DFT results

- Ta2Mo4C3 in C2/m, C2/m order with 39% unlike pairs: PET-OMat-S (machine-learned potential) relative energy vs. the C2/m ordering with 50% heteroatomic pairs -0.699 meV per atom
- TiNiAl6 in C2/m, C2/m order with 83% unlike pairs: LDA (remark: doubtful: it includes the strain energy of another functional's geometry) relative energy vs. the C2/m ordering with 50% heteroatomic pairs 3.000 meV per atom
- Hf3CN2 in C2/m: LDA (remark: doubtful: it includes the strain energy of another functional's geometry) relative energy vs. the C2/m ordering with 50% heteroatomic pairs 9.997 meV per atom
- Rh6PdCu in C2: HSE06 (remark: doubtful: it includes the strain energy of another functional's geometry) relative energy vs. the C2/m ordering with 50% heteroatomic pairs -2.195 meV per atom